DFT results

We ran HSE06 hybrid DFT on a Si dangling bond (backed by three Si, a centre of the Pb family) with P in place of the Si near the interface of SiO₂/Si(110) (z = 0.8 Å into Si, with z = 0 at interface 2) (remark: one site in one model; not checked against measurements) and found that its passivation reaction energy (negative if exothermic) exchanging atoms with black P and Si (Fermi level at mid-gap of Si) is -1.48 eV.